Computed values

shorted parallel-plate capacitor made of (0001)-oriented WZ Zn0.67Mg0.33O and (001)-oriented, aluminum-terminated CoAl electrodes, 8 cation monolayers, ordered supercell with zigzag chains of the less abundant cation, CsCl-type CoAl strained to match the film in-plane, single-domain by r²SCAN+rVV10 (remark: not checked against measurements; an interface reacted; sensitive to the k-mesh; carriers spilled into the film in r2SCAN+rVV10, so barriers and fields reflect a pinned band edge, not the interface) => electric flux density at the center of the film 82.0 μC/cm²